DFT results

Formula	Space group	Case	Functional	E_vac − E_F [eV]
(210) CsCl-type RhGa surface	-	-	r2SCAN	4.59
(001) TiAg6Al2 surface	I4/mmm	-	r2SCAN	4.23
(0001) Hg5Ta2Te2S2 surface	P-3m1	-	r2SCAN	5.47
WRe2Pt2C2	P63/mmc	(0001) surface	r2SCAN	5.59
(10-17) AcPaC2 surface	R-3m	-	r²SCAN+rVV10	2.26
(310) YAg8Al4 surface	I4/mmm	-	r2SCAN	4.28
CuAu4	R-3m	(0001) surface	r2SCAN	5.25
(103) Ba7Bi3 surface	I4/mmm	-	r²SCAN+rVV10	2.37
(112) HfIrGa5 surface	P4/mmm	-	r2SCAN	4.60
(0001) Sc4Co7Ge surface	P-3m1	-	r2SCAN	3.32
(010) Ti3Ru6AlSi2 surface	C2/m	-	r2SCAN	4.48
(012) Y2GaSn surface	P21/m	-	r2SCAN	3.81
(0001) Ca5Si3 surface	P63/mcm	-	r2SCAN	2.74
(101) TiWBC surface	Cmcm	-	r2SCAN	4.34
(10-11) LiScRh4Ga2 surface	R-3m	-	r2SCAN	3.78
Zr2VAl3	P63/mmc	(11-22) surface	r2SCAN	4.12
(312) SrCa2Cu2ZnSi3 surface	Cmcm	-	LDA	3.87
(100) ThMn2Pt3Sb3 surface	Imm2	-	r2SCAN	3.97
(110) CuMnSe2 surface	I-42d	-	r2SCAN	5.78
Ti3Ir2AlB4	P63/mmc	(10-18) surface	r2SCAN	4.52
(021) Y2Ni4Ga3 surface	Cmce	spin-unpolarized	r2SCAN	3.37
(331) ScHfPt2 surface	Fm-3m	-	r2SCAN	3.51
(211) Os2TaAl surface	Fm-3m	-	r²SCAN+rVV10	4.36
(110) ZrGaAlSi surface	I-4m2	-	r2SCAN	3.99